Relaxed structures from a DFT study of P substituting for Al at the coincidence interface of NiAl(110) with N-terminated wurtzite AlN(000-1)

They can include metastable forms and reference structures, such as a clean host or a free molecule. Learned potentials proposed many of the starting structures, and made any amorphous part.

A periodic cell (Al97N44Ni54P), relaxed in r2SCAN with the first 38 atoms held:
196
Lattice="0 8.0993 0 -11.4542 0 0 0.2327 -0.3445 24.4566" pbc="T T T"
N -10.831 3.317 20.547
N -6.683 7.758 20.545
N -9.78 0.406 20.621
N -1.451 1.138 20.65
N -4.585 1.871 20.622
N -7.696 2.583 20.568
N -2.509 4.079 20.589
N -5.62 4.825 20.615
N -8.712 5.543 20.612
N -0.382 6.274 20.596
N -3.549 7.023 20.559
Al -2.155 5.847 21.09
Al -3.206 0.655 21.216
Al -6.334 1.389 21.159
Al -9.443 2.183 21.192
Al -1.115 2.923 21.241
Al -10.458 5.036 21.162
Al -5.301 6.611 21.161
Al -0.059 -0.08 21.291
Al -4.247 3.633 21.283
Al -7.349 4.309 21.256
Al -8.4 7.311 21.261
Ni -6.362 7.704 23.45
Ni -9.267 3.592 23.529
Ni -3.523 7.71 23.565
Al -10.706 1.596 23.739
Al -7.821 1.606 23.709
Al -4.938 1.633 23.685
Al -2.098 1.623 23.724
Ni -6.432 3.643 23.675
Ni -0.684 3.629 23.657
Ni -3.584 3.658 23.727
Al -7.819 5.661 23.746
Ni -9.199 7.661 23.707
Ni -0.631 7.693 23.741
Al -10.674 5.668 23.791
Al -4.978 5.652 23.759
Al -2.094 5.662 23.805
Al -10.907 3.977 1.222
Al -8.069 3.976 1.222
Al -8.015 8.031 1.218
Al -5.203 8.043 1.18
Al -2.356 8.039 1.234
Ni -9.473 1.933 1.261
Ni -6.613 1.979 1.26
Ni -3.777 1.98 1.294
Ni -0.91 1.954 1.292
Al -5.205 3.99 1.266
Al -2.333 3.99 1.256
Ni -9.455 6.007 1.326
Ni -6.627 5.994 1.335
Ni -3.79 6.016 1.302
Ni -0.888 6.013 1.303
Al -10.904 8.028 1.267
Ni -9.487 3.984 3.25
Ni -6.602 8.037 3.245
Al -10.926 1.961 3.27
Al -8.046 1.96 3.258
Al -5.179 1.964 3.275
Al -2.337 1.963 3.287
Ni -6.618 3.993 3.304
Ni -3.754 3.992 3.323
Ni -0.903 3.982 3.268
Al -10.921 6.008 3.313
Al -8.052 6.012 3.328
Al -5.185 6.014 3.323
Al -2.327 6.012 3.313
Ni -9.474 8.036 3.282
Ni -3.768 8.038 3.257
Ni -0.914 8.035 3.28
Ni -9.489 1.954 5.229
Ni -6.595 1.966 5.229
Al -10.927 -0.064 5.289
Al -8.034 -0.073 5.287
Al -5.178 -0.068 5.305
Al -2.338 -0.062 5.323
Ni -3.747 1.975 5.305
Ni -0.924 1.957 5.285
Al -10.928 3.992 5.292
Al -8.067 3.994 5.293
Al -5.18 3.994 5.342
Ni -6.604 5.988 5.346
Ni -3.741 6.004 5.346
Al -2.315 3.993 5.358
Ni -9.509 6.021 5.353
Ni -0.899 6.022 5.358
Al -10.909 1.988 7.235
Al -8.031 1.964 7.179
Ni -9.507 -0.071 7.29
Ni -6.594 -0.092 7.323
Ni -0.868 -0.04 7.332
Al -5.226 1.979 7.278
Ni -9.482 3.986 7.298
Ni -6.658 4.028 7.346
Al -8.068 6.029 7.342
Ni -3.759 -0.04 7.365
Al -2.339 1.975 7.372
Ni -3.767 3.993 7.421
Ni -0.874 3.975 7.384
Al -10.913 5.974 7.416
Al -5.172 6.026 7.392
Al -2.306 6.016 7.395
Ni -9.426 1.952 9.088
Ni -6.738 2.084 9.212
Al -2.247 -0.085 9.302
Al -8.044 0.067 9.267
Ni -0.702 1.947 9.282
Al -10.803 -0.04 9.41
Al -5.246 -0.027 9.398
Ni -4.033 2.015 9.359
Ni -10.807 3.941 9.421
Al -8.239 4.012 9.425
Al -2.251 4.042 9.388
Al -5.31 4.089 9.409
Ni -9.461 6.114 9.434
Ni -6.712 6.117 9.41
Ni -0.761 6.04 9.52
Ni -3.705 6.054 9.503
P -2.383 1.936 10.774
Al -10.238 2.206 11.24
Ni -3.586 0.244 11.284
Ni -0.777 0.301 11.256
Al -5.812 1.931 11.329
Ni -3.905 3.679 11.295
Ni -6.835 4.38 11.291
Al -10.736 5.27 11.314
Al -8.098 6.499 11.327
Ni -0.926 3.328 11.371
Al -2.227 6.05 11.402
Al -5.167 6.178 11.373
N -9.513 2.167 13.012
N -8.362 7.259 13.041
N -0.13 -0.013 13.14
N -6.288 1.451 13.093
N -7.372 4.369 13.189
N -10.491 5.19 13.181
N -5.285 6.536 13.217
N -3.251 0.664 13.269
N -1.111 2.977 13.314
N -4.223 3.644 13.256
N -2.172 5.881 13.255
Al -9.815 0.384 13.603
Al -7.74 2.608 13.618
Al -1.486 1.181 13.721
Al -6.637 7.784 13.678
Al -4.543 1.891 13.789
Al -10.837 3.397 13.752
Al -2.5 4.112 13.785
Al -5.628 4.773 13.784
Al -8.729 5.541 13.78
Al -0.434 6.369 13.783
Al -3.559 7.046 13.815
N -9.778 0.385 15.544
N -1.458 1.136 15.646
N -7.715 2.587 15.564
N -10.794 3.352 15.648
N -8.739 5.552 15.649
N -6.667 7.767 15.591
N -4.584 1.873 15.677
N -2.499 4.092 15.694
N -5.63 4.803 15.674
N -0.408 6.294 15.672
N -3.548 7.015 15.706
Al -0.07 -0.033 16.203
Al -3.196 0.69 16.232
Al -6.334 1.422 16.192
Al -9.439 2.132 16.18
Al -1.113 2.894 16.201
Al -4.243 3.632 16.242
Al -7.372 4.338 16.204
Al -10.481 5.107 16.235
Al -5.304 6.567 16.218
Al -8.411 7.32 16.19
Al -2.156 5.84 16.252
N -0.072 -0.02 18.116
N -3.201 0.719 18.137
N -6.332 1.441 18.097
N -9.446 2.158 18.085
N -1.121 2.911 18.11
N -4.254 3.653 18.137
N -7.374 4.373 18.108
N -10.479 5.122 18.128
N -2.153 5.865 18.15
N -5.307 6.595 18.115
N -8.423 7.332 18.092
Al -9.788 0.418 18.711
Al -1.451 1.163 18.723
Al -4.587 1.898 18.702
Al -7.711 2.618 18.672
Al -10.829 3.35 18.658
Al -2.503 4.091 18.69
Al -5.631 4.834 18.705
Al -8.73 5.573 18.699
Al -0.397 6.319 18.691
Al -3.553 7.055 18.662
Al -6.682 7.784 18.659

A periodic cell (Al97N44Ni54P), relaxed in r2SCAN with the first 38 atoms held:
196
Lattice="0 8.0993 0 -11.4542 0 0 0.2327 -0.3445 24.4566" pbc="T T T"
N -10.831 3.317 20.547
N -6.683 7.758 20.545
N -9.78 0.406 20.621
N -1.451 1.138 20.65
N -4.585 1.871 20.622
N -7.696 2.583 20.568
N -2.509 4.079 20.589
N -5.62 4.825 20.615
N -8.712 5.543 20.612
N -0.382 6.274 20.596
N -3.549 7.023 20.559
Al -2.155 5.847 21.09
Al -3.206 0.655 21.216
Al -6.334 1.389 21.159
Al -9.443 2.183 21.192
Al -1.115 2.923 21.241
Al -10.458 5.036 21.162
Al -5.301 6.611 21.161
Al -0.059 -0.08 21.291
Al -4.247 3.633 21.283
Al -7.349 4.309 21.256
Al -8.4 7.311 21.261
Ni -6.362 7.704 23.45
Ni -9.267 3.592 23.529
Ni -3.523 7.71 23.565
Al -10.706 1.596 23.739
Al -7.821 1.606 23.709
Al -4.938 1.633 23.685
Al -2.098 1.623 23.724
Ni -6.432 3.643 23.675
Ni -0.684 3.629 23.657
Ni -3.584 3.658 23.727
Al -7.819 5.661 23.746
Ni -9.199 7.661 23.707
Ni -0.631 7.693 23.741
Al -10.674 5.668 23.791
Al -4.978 5.652 23.759
Al -2.094 5.662 23.805
Al -10.914 3.964 1.225
Al -8.073 3.964 1.227
Al -8.02 8.02 1.23
Al -5.207 8.034 1.187
Al -2.359 8.029 1.239
Ni -9.478 1.919 1.272
Ni -0.914 1.939 1.303
Ni -6.618 1.967 1.272
Ni -3.776 1.97 1.303
Al -5.206 3.977 1.268
Al -2.334 3.978 1.26
Ni -9.461 5.994 1.325
Ni -6.629 5.981 1.338
Ni -3.791 6.007 1.304
Ni -0.893 6.001 1.304
Al -10.907 8.017 1.272
Al -10.939 1.936 3.286
Al -8.058 1.933 3.276
Al -5.18 1.938 3.285
Al -2.339 1.938 3.31
Ni -9.501 3.958 3.252
Ni -6.622 3.966 3.303
Ni -3.754 3.963 3.325
Ni -0.913 3.956 3.284
Al -10.934 5.982 3.315
Al -8.059 5.989 3.324
Al -5.184 5.991 3.326
Al -2.336 5.987 3.32
Ni -9.492 8.01 3.301
Ni -6.604 8.016 3.266
Ni -3.771 8.016 3.268
Ni -0.919 8.011 3.287
Ni -6.589 1.935 5.241
Ni -9.529 1.919 5.257
Ni -3.753 1.928 5.33
Ni -0.927 1.924 5.327
Al -10.953 3.953 5.316
Al -8.079 3.954 5.276
Al -5.178 3.952 5.34
Ni -9.53 5.987 5.334
Ni -6.604 5.958 5.33
Al -10.933 8.002 5.326
Al -8.044 7.993 5.294
Al -5.192 7.995 5.348
Al -2.349 8.001 5.339
Al -2.324 3.952 5.387
Ni -3.746 5.966 5.354
Ni -0.917 5.992 5.358
Al -8.053 1.945 7.153
Ni -0.89 -0.092 7.34
Al -10.932 1.938 7.341
Al -5.213 1.908 7.33
Ni -9.497 3.925 7.284
Ni -6.651 3.939 7.321
Al -8.074 5.916 7.283
Ni -3.743 -0.101 7.404
Al -2.349 1.919 7.416
Ni -3.808 3.943 7.436
Al -10.929 5.915 7.402
Al -5.191 5.98 7.377
Al -2.317 5.956 7.42
Ni -6.694 7.948 7.431
Ni -9.459 7.958 7.363
Ni -0.894 3.923 7.454
P -8.083 -0.025 9.205
Ni -9.367 1.766 9.156
Ni -6.785 1.914 9.213
Al -5.226 -0.08 9.389
Al -2.232 -0.124 9.384
Ni -0.803 1.864 9.42
Ni -10.744 3.836 9.423
Al -8.237 3.918 9.387
Al -2.372 3.895 9.419
Al -5.373 4.003 9.391
Ni -9.421 6.073 9.373
Ni -6.744 6.082 9.361
Al -10.888 7.958 9.37
Ni -3.943 1.94 9.462
Ni -0.788 5.853 9.504
Ni -3.754 5.986 9.479
Ni -3.671 -0.095 11.206
Al -10.369 2.171 11.223
Ni -0.676 -0.011 11.298
Al -5.737 2.023 11.3
Ni -0.929 3.613 11.264
Ni -3.987 3.854 11.3
Ni -6.915 4.454 11.283
Al -10.678 5.35 11.28
Al -8.104 6.672 11.253
Al -2.239 5.901 11.408
Al -5.216 6.118 11.359
Al -2.466 1.877 11.462
N -9.543 2.174 12.981
N -8.355 7.305 13.018
N -3.159 0.774 13.101
N -6.256 1.479 13.054
N -0.093 -0.032 13.188
N -1.166 2.927 13.19
N -7.36 4.386 13.192
N -10.484 5.183 13.162
N -5.268 6.584 13.207
N -4.217 3.67 13.273
N -2.154 5.888 13.29
Al -9.79 0.4 13.612
Al -7.742 2.626 13.581
Al -10.857 3.4 13.702
Al -8.717 5.56 13.737
Al -3.523 7.096 13.743
Al -6.627 7.817 13.656
Al -1.395 1.149 13.794
Al -4.544 1.926 13.783
Al -2.5 4.126 13.788
Al -5.622 4.807 13.775
Al -0.41 6.349 13.784
N -9.766 0.397 15.547
N -7.712 2.598 15.539
N -10.814 3.355 15.606
N -8.734 5.566 15.621
N -3.533 7.063 15.648
N -6.663 7.785 15.571
N -1.445 1.147 15.666
N -4.568 1.874 15.657
N -2.484 4.095 15.688
N -5.617 4.822 15.665
N -0.395 6.298 15.675
Al -0.047 -0.039 16.215
Al -6.334 1.434 16.182
Al -9.436 2.147 16.165
Al -1.107 2.909 16.227
Al -4.237 3.643 16.232
Al -7.367 4.353 16.183
Al -10.471 5.109 16.218
Al -2.151 5.859 16.227
Al -5.29 6.591 16.191
Al -8.401 7.326 16.184
Al -3.19 0.704 16.253
N -0.066 -0.016 18.119
N -3.196 0.726 18.141
N -6.327 1.45 18.085
N -9.445 2.168 18.072
N -1.117 2.917 18.117
N -4.251 3.657 18.126
N -7.37 4.38 18.093
N -10.473 5.122 18.115
N -2.156 5.874 18.131
N -5.296 6.606 18.094
N -8.417 7.337 18.086
Al -9.78 0.425 18.712
Al -1.444 1.166 18.734
Al -4.586 1.906 18.709
Al -7.707 2.627 18.669
Al -10.822 3.356 18.665
Al -2.503 4.101 18.691
Al -5.628 4.843 18.698
Al -8.726 5.577 18.698
Al -0.394 6.319 18.688
Al -3.55 7.06 18.668
Al -6.676 7.79 18.657

A periodic cell (Al97N44Ni54P), relaxed in r2SCAN with the first 38 atoms held:
196
Lattice="0 8.0993 0 -11.4542 0 0 0.2327 -0.3445 24.4566" pbc="T T T"
N -10.831 3.317 20.547
N -6.683 7.758 20.545
N -9.78 0.406 20.621
N -1.451 1.138 20.65
N -4.585 1.871 20.622
N -7.696 2.583 20.568
N -2.509 4.079 20.589
N -5.62 4.825 20.615
N -8.712 5.543 20.612
N -0.382 6.274 20.596
N -3.549 7.023 20.559
Al -2.155 5.847 21.09
Al -3.206 0.655 21.216
Al -6.334 1.389 21.159
Al -9.443 2.183 21.192
Al -1.115 2.923 21.241
Al -10.458 5.036 21.162
Al -5.301 6.611 21.161
Al -0.059 -0.08 21.291
Al -4.247 3.633 21.283
Al -7.349 4.309 21.256
Al -8.4 7.311 21.261
Ni -6.362 7.704 23.45
Ni -9.267 3.592 23.529
Ni -3.523 7.71 23.565
Al -10.706 1.596 23.739
Al -7.821 1.606 23.709
Al -4.938 1.633 23.685
Al -2.098 1.623 23.724
Ni -6.432 3.643 23.675
Ni -0.684 3.629 23.657
Ni -3.584 3.658 23.727
Al -7.819 5.661 23.746
Ni -9.199 7.661 23.707
Ni -0.631 7.693 23.741
Al -10.674 5.668 23.791
Al -4.978 5.652 23.759
Al -2.094 5.662 23.805
Al -10.902 3.969 1.233
Al -8.071 3.969 1.237
Al -8.013 8.027 1.222
Al -5.199 8.041 1.185
Al -2.351 8.034 1.236
Ni -9.471 1.922 1.272
Ni -0.906 1.946 1.302
Ni -6.613 1.977 1.274
Ni -3.771 1.978 1.303
Al -5.204 3.983 1.272
Al -2.324 3.983 1.261
Ni -9.455 6 1.331
Ni -6.627 5.99 1.335
Ni -3.783 6.01 1.301
Ni -0.883 6.005 1.305
Al -10.903 8.023 1.268
Al -8.045 1.949 3.282
Al -5.172 1.949 3.286
Al -2.327 1.949 3.308
Al -10.926 1.951 3.285
Ni -9.493 3.972 3.292
Ni -6.616 3.984 3.324
Ni -3.738 3.974 3.322
Ni -0.893 3.966 3.291
Al -10.921 5.991 3.325
Al -8.055 5.996 3.33
Al -5.17 6 3.313
Al -2.315 5.997 3.319
Ni -9.48 8.025 3.28
Ni -6.601 8.024 3.251
Ni -3.749 8.025 3.26
Ni -0.908 8.023 3.284
Ni -9.517 1.933 5.256
Ni -6.574 1.929 5.258
Ni -3.734 1.947 5.33
Ni -0.907 1.953 5.322
Al -8.073 3.967 5.322
Al -5.161 3.959 5.333
Ni -6.583 5.957 5.312
Ni -3.721 5.982 5.34
Al -10.938 8.018 5.303
Al -8.036 8.001 5.28
Al -5.15 8.011 5.3
Al -2.321 8.018 5.346
Al -10.908 3.973 5.374
Al -2.305 3.97 5.374
Ni -9.523 6.007 5.358
Ni -0.889 5.996 5.376
Al -8.026 1.894 7.17
Ni -9.533 -0.1 7.278
Al -10.947 1.989 7.312
Ni -6.605 3.99 7.289
Al -8.015 6.021 7.302
Ni -6.56 7.968 7.269
Ni -3.747 -0.054 7.394
Ni -0.855 -0.098 7.374
Al -2.329 1.927 7.413
Al -5.226 1.954 7.369
Ni -3.78 3.949 7.407
Ni -0.934 3.957 7.446
Al -10.883 5.894 7.448
Al -5.16 5.996 7.363
Al -2.322 5.99 7.412
Ni -9.292 3.963 7.513
Ni -9.481 1.834 9.123
Al -8.005 0.044 9.198
Ni -6.961 2.305 9.299
Al -2.234 -0.101 9.393
Al -5.251 -0.001 9.363
Ni -0.778 1.84 9.437
Al -2.364 3.91 9.423
Al -5.29 4.046 9.362
Ni -9.268 5.894 9.445
Ni -6.636 6.172 9.375
Al -10.773 7.889 9.405
Ni -3.874 1.955 9.461
Ni -10.84 3.895 9.463
Ni -0.871 5.901 9.479
Ni -3.774 6.026 9.476
P -8.607 3.761 9.676
Ni -7.05 4.323 11.104
Ni -3.708 -0.064 11.203
Al -10.449 2.067 11.241
Ni -0.649 -0.116 11.294
Al -5.739 1.963 11.268
Ni -0.949 3.621 11.287
Ni -3.988 3.844 11.307
Al -10.784 5.489 11.291
Al -8.061 6.611 11.316
Al -2.279 5.906 11.418
Al -5.226 6.092 11.352
Al -2.454 1.872 11.478
N -6.274 1.471 13.043
N -9.572 2.154 12.971
N -8.369 7.28 13.05
N -3.175 0.768 13.106
N -7.389 4.389 13.13
N -0.109 -0.039 13.199
N -1.195 2.909 13.186
N -10.516 5.182 13.157
N -5.298 6.572 13.191
N -4.245 3.668 13.271
N -2.18 5.883 13.3
Al -7.763 2.626 13.545
Al -9.801 0.384 13.625
Al -10.879 3.394 13.688
Al -8.746 5.538 13.746
Al -3.551 7.09 13.739
Al -6.644 7.813 13.662
Al -1.416 1.136 13.807
Al -4.566 1.923 13.775
Al -2.527 4.12 13.787
Al -5.66 4.796 13.759
Al -0.437 6.344 13.797
N -7.727 2.597 15.518
N -9.779 0.39 15.553
N -10.831 3.349 15.595
N -8.749 5.552 15.625
N -3.553 7.058 15.646
N -6.675 7.78 15.574
N -1.46 1.139 15.673
N -4.585 1.87 15.651
N -2.5 4.089 15.687
N -5.639 4.816 15.653
N -0.411 6.293 15.683
Al -0.059 -0.044 16.223
Al -6.349 1.432 16.176
Al -9.449 2.144 16.157
Al -1.121 2.905 16.227
Al -4.254 3.639 16.226
Al -7.382 4.343 16.185
Al -10.487 5.099 16.22
Al -2.17 5.854 16.227
Al -5.306 6.583 16.192
Al -8.413 7.317 16.184
Al -3.209 0.699 16.252
N -0.073 -0.019 18.123
N -3.206 0.724 18.14
N -6.337 1.448 18.081
N -9.451 2.166 18.067
N -1.124 2.914 18.116
N -4.26 3.655 18.122
N -7.377 4.376 18.093
N -10.482 5.118 18.115
N -2.165 5.871 18.131
N -5.305 6.601 18.094
N -8.424 7.332 18.085
Al -9.786 0.423 18.711
Al -1.453 1.164 18.734
Al -4.595 1.904 18.707
Al -7.715 2.624 18.67
Al -10.829 3.352 18.666
Al -2.511 4.098 18.691
Al -5.636 4.84 18.7
Al -8.733 5.574 18.699
Al -0.402 6.316 18.689
Al -3.558 7.057 18.669
Al -6.683 7.788 18.655

A periodic cell (Al97N44Ni54P), relaxed in r2SCAN with the first 38 atoms held:
196
Lattice="0 8.0993 0 -11.4542 0 0 0.2327 -0.3445 24.4566" pbc="T T T"
N -10.831 3.317 20.547
N -6.683 7.758 20.545
N -9.78 0.406 20.621
N -1.451 1.138 20.65
N -4.585 1.871 20.622
N -7.696 2.583 20.568
N -2.509 4.079 20.589
N -5.62 4.825 20.615
N -8.712 5.543 20.612
N -0.382 6.274 20.596
N -3.549 7.023 20.559
Al -2.155 5.847 21.09
Al -3.206 0.655 21.216
Al -6.334 1.389 21.159
Al -9.443 2.183 21.192
Al -1.115 2.923 21.241
Al -10.458 5.036 21.162
Al -5.301 6.611 21.161
Al -0.059 -0.08 21.291
Al -4.247 3.633 21.283
Al -7.349 4.309 21.256
Al -8.4 7.311 21.261
Ni -6.362 7.704 23.45
Ni -9.267 3.592 23.529
Ni -3.523 7.71 23.565
Al -10.706 1.596 23.739
Al -7.821 1.606 23.709
Al -4.938 1.633 23.685
Al -2.098 1.623 23.724
Ni -6.432 3.643 23.675
Ni -0.684 3.629 23.657
Ni -3.584 3.658 23.727
Al -7.819 5.661 23.746
Ni -9.199 7.661 23.707
Ni -0.631 7.693 23.741
Al -10.674 5.668 23.791
Al -4.978 5.652 23.759
Al -2.094 5.662 23.805
Al -10.918 3.974 1.224
Al -8.078 3.976 1.226
Al -8.029 8.031 1.23
Al -5.217 8.044 1.183
Al -2.368 8.039 1.236
Ni -9.481 1.933 1.27
Ni -6.625 1.979 1.271
Ni -3.79 1.98 1.301
Ni -0.922 1.951 1.3
Al -5.217 3.988 1.268
Al -2.346 3.988 1.258
Ni -9.464 6.008 1.326
Ni -6.638 5.994 1.338
Ni -3.803 6.017 1.305
Ni -0.899 6.01 1.302
Al -10.913 8.029 1.275
Ni -9.505 3.982 3.248
Al -10.95 1.958 3.28
Al -8.065 1.957 3.28
Al -5.2 1.962 3.289
Al -2.363 1.961 3.3
Ni -6.636 3.99 3.313
Ni -3.781 3.988 3.326
Ni -0.928 3.977 3.271
Al -10.943 6.008 3.311
Al -8.07 6.013 3.333
Al -5.206 6.012 3.332
Al -2.353 6.009 3.314
Ni -9.497 8.038 3.309
Ni -6.619 8.036 3.257
Ni -3.79 8.035 3.262
Ni -0.943 8.031 3.287
Al -10.969 -0.06 5.302
Al -8.066 -0.074 5.307
Al -5.196 -0.068 5.329
Al -2.373 -0.06 5.342
Ni -9.535 1.949 5.256
Ni -6.607 1.956 5.26
Ni -3.782 1.975 5.329
Ni -0.966 1.963 5.306
Al -10.969 3.993 5.283
Al -8.087 3.989 5.29
Ni -9.544 6.023 5.349
Ni -0.938 6.029 5.344
Al -5.209 3.99 5.364
Al -2.352 3.993 5.365
Ni -6.631 5.989 5.357
Ni -3.77 6.003 5.353
Al -8.067 1.959 7.193
Ni -9.511 3.951 7.245
Ni -9.584 -0.068 7.343
Ni -6.621 -0.092 7.329
Al -10.998 2.043 7.264
Al -5.246 1.983 7.35
Ni -3.774 -0.035 7.412
Ni -0.902 -0.034 7.386
Al -2.368 1.967 7.417
Ni -6.716 4.034 7.369
Ni -3.79 3.994 7.442
Ni -0.943 3.998 7.4
Al -10.942 5.924 7.386
Al -8.134 6.033 7.352
Al -5.206 6.022 7.397
Al -2.346 6.021 7.409
P -10.939 0.006 9.129
Ni -9.508 1.887 9.086
Al -8.04 0.091 9.294
Ni -6.836 2.135 9.253
Al -2.272 -0.073 9.434
Al -5.288 -0.038 9.373
Ni -3.942 1.965 9.448
Ni -10.837 3.947 9.394
Al -2.32 3.922 9.426
Al -8.366 4.074 9.412
Al -5.339 4.06 9.385
Ni -0.834 5.976 9.447
Ni -6.786 6.106 9.39
Ni -0.732 1.821 9.457
Ni -3.716 6.016 9.493
Ni -9.617 6.333 9.492
Ni -0.182 7.852 11.141
Ni -3.77 -0.065 11.213
Al -10.223 2.287 11.226
Al -5.758 1.963 11.294
Ni -0.899 3.528 11.291
Ni -3.974 3.853 11.299
Ni -6.882 4.343 11.264
Al -10.75 5.344 11.329
Al -5.231 6.091 11.336
Al -8.113 6.503 11.323
Al -2.515 1.879 11.446
Al -2.222 5.898 11.397
N -9.497 2.168 13
N -0.051 -0.056 13.133
N -3.122 0.764 13.065
N -6.234 1.456 13.073
N -8.329 7.251 13.055
N -1.137 2.904 13.201
N -7.339 4.376 13.195
N -10.465 5.153 13.2
N -5.247 6.576 13.186
N -4.193 3.661 13.269
N -2.128 5.885 13.272
Al -9.755 0.375 13.597
Al -7.706 2.615 13.598
Al -10.837 3.376 13.722
Al -3.501 7.086 13.727
Al -6.611 7.793 13.663
Al -1.356 1.12 13.765
Al -4.517 1.914 13.773
Al -2.472 4.116 13.778
Al -5.598 4.799 13.768
Al -8.704 5.528 13.784
Al -0.384 6.344 13.785
N -9.749 0.386 15.542
N -1.423 1.126 15.644
N -4.544 1.862 15.649
N -7.689 2.588 15.55
N -10.796 3.338 15.62
N -3.517 7.053 15.634
N -6.644 7.771 15.578
N -2.464 4.088 15.68
N -5.598 4.813 15.661
N -8.717 5.546 15.652
N -0.38 6.292 15.674
Al -0.028 -0.048 16.218
Al -3.168 0.692 16.244
Al -6.31 1.421 16.181
Al -9.417 2.134 16.169
Al -1.093 2.892 16.22
Al -4.217 3.634 16.226
Al -7.344 4.34 16.196
Al -10.461 5.095 16.226
Al -2.136 5.851 16.224
Al -5.271 6.581 16.193
Al -8.385 7.316 16.187
N -0.056 -0.021 18.119
N -3.184 0.719 18.134
N -6.314 1.443 18.085
N -9.433 2.161 18.075
N -1.11 2.907 18.112
N -4.24 3.651 18.121
N -7.356 4.374 18.101
N -10.468 5.116 18.12
N -2.148 5.868 18.128
N -5.284 6.599 18.094
N -8.408 7.332 18.088
Al -9.771 0.42 18.714
Al -1.436 1.16 18.735
Al -4.575 1.9 18.707
Al -7.697 2.62 18.671
Al -10.816 3.349 18.664
Al -2.494 4.095 18.69
Al -5.616 4.837 18.7
Al -8.718 5.572 18.698
Al -0.387 6.315 18.689
Al -3.54 7.055 18.669
Al -6.666 7.785 18.656
